{"formula": "CdSeTe (Te fraction 0.25)/CdS0.25Se0.625Te0.125 interface, strained to GaSb (110)", "xc": "HSE06 + SOC", "CBO (second layer relative to the first layer) [eV]": -0.098, "VBO (first layer relative to the second layer) [eV]": 0.266, "theoretical bandgap of the first layer [eV]": 1.158, "theoretical bandgap of the second layer [eV]": 1.326}
{"formula": "Al0.5625Ga0.4375As0.6875P0.3125/germanium interface, strained to Ge (110)", "xc": "HSE06 + SOC", "remark": "this method failed a lab check: barrier for electrons", "CBO (second layer relative to the first layer) [eV]": -0.207}
{"formula": "Ba0.5Ca0.5Sn0.25Ti0.75O3/La0.5Y0.5ScO3 interface, strained to SrTiO3 (001)", "xc": "a dielectric-dependent hybrid + SOC", "remark": "this method failed a lab check: barrier for electrons", "CBO (second layer relative to the first layer) [eV]": 2.726}
{"formula": "InGaSb (In fraction 0.8125)/cadmium telluride interface, strained to InSb (110)", "xc": "HSE06 + SOC", "remark": "a layer has next to no gap; this method failed a lab check: barrier for electrons", "CBO (second layer relative to the first layer) [eV]": 0.592}
{"formula": "In0.125Ga0.875As0.375Sb0.625/Al0.3125Ga0.6875As0.1875Sb0.8125 on InP(001)", "xc": "HSE06 + SOC", "CBO (second layer relative to the first layer) [eV]": 0.468, "VBO (first layer relative to the second layer) [eV]": 0.019, "theoretical bandgap of the first layer [eV]": 0.531, "theoretical bandgap of the second layer [eV]": 1.018}
{"formula": "AlGaP (Al fraction 0.6875)/AlAsP (P fraction 0.5625) interface, strained to In0.0625Al0.9375P (001)", "xc": "HSE06 + SOC", "CBO (second layer relative to the first layer) [eV]": -0.090, "VBO (first layer relative to the second layer) [eV]": -0.121, "theoretical bandgap of the first layer [eV]": 2.173, "theoretical bandgap of the second layer [eV]": 1.962}
{"formula": "strontium hafnate/Sr0.5Pb0.5Zr0.25Ti0.75O3 interface, strained to KNbO3 (001)", "xc": "a dielectric-dependent hybrid + SOC", "remark": "this method failed a lab check: barrier for electrons", "CBO (second layer relative to the first layer) [eV]": -2.299}
{"formula": "β-Al1.25In0.5Ga0.25O3/β-(Al0.25Ga0.75)2O3 interface, strained to β-(Al0.25Ga0.75)2O3 (001)", "xc": "a dielectric-dependent hybrid + SOC", "CBO (second layer relative to the first layer) [eV]": -0.039, "theoretical bandgap of the first layer [eV]": 5.603, "theoretical bandgap of the second layer [eV]": 5.547}
{"formula": "SiGe (Ge fraction 0.375)/SiGe (Ge fraction 0.5) interface, strained to Si0.5Ge0.5 (001)", "xc": "HSE06 + SOC", "CBO (second layer relative to the first layer) [eV]": 0.126, "VBO (first layer relative to the second layer) [eV]": -0.078, "theoretical bandgap of the first layer [eV]": 0.920, "theoretical bandgap of the second layer [eV]": 0.968}
{"formula": "Ge/Cd0.0625Mg0.9375S0.875Te0.125 on Ge(110)", "xc": "HSE06 + SOC", "remark": "this method failed a lab check: barrier for electrons", "CBO (second layer relative to the first layer) [eV]": 0.326}
{"formula": "La0.5Bi0.5ScO3/Ba0.5Sr0.5TiO3 interface, strained to Ba0.5Sr0.5TiO3 (001)", "xc": "a dielectric-dependent hybrid + SOC", "remark": "this method failed a lab check: barrier for electrons", "CBO (second layer relative to the first layer) [eV]": -1.180}
{"formula": "AlAsSb (Sb fraction 0.25)/InGaAs (In fraction 0.5) interface, strained to InP (001)", "xc": "HSE06 + SOC", "CBO (second layer relative to the first layer) [eV]": -0.669, "VBO (first layer relative to the second layer) [eV]": -0.178, "theoretical bandgap of the first layer [eV]": 1.500, "theoretical bandgap of the second layer [eV]": 0.652}
{"formula": "In0.0625Ga0.9375As0.875P0.125/gallium arsenide interface, strained to GaAs (001)", "xc": "HSE06 + SOC", "CBO (second layer relative to the first layer) [eV]": 0.014, "VBO (first layer relative to the second layer) [eV]": -0.036, "theoretical bandgap of the first layer [eV]": 1.327, "theoretical bandgap of the second layer [eV]": 1.304}
{"formula": "Ba0.5Sr0.5TiO3/YGaO3 interface, strained to SrTiO3 (001)", "xc": "a dielectric-dependent hybrid + SOC", "remark": "this method failed a lab check: barrier for electrons", "CBO (second layer relative to the first layer) [eV]": 2.205}
{"formula": "InGaN (In fraction 0.3125)/InGaN (In fraction 0.125) interface, strained to ZnO (0001)", "xc": "HSE06 + SOC", "CBO (second layer relative to the first layer) [eV]": 0.456, "theoretical bandgap of the first layer [eV]": 1.977, "theoretical bandgap of the second layer [eV]": 2.685}
{"formula": "cadmium sulfide/GaAsSb (Sb fraction 0.5) interface, strained to InP (110)", "xc": "HSE06 + SOC", "remark": "this method failed a lab check: barrier for electrons", "CBO (second layer relative to the first layer) [eV]": 0.436}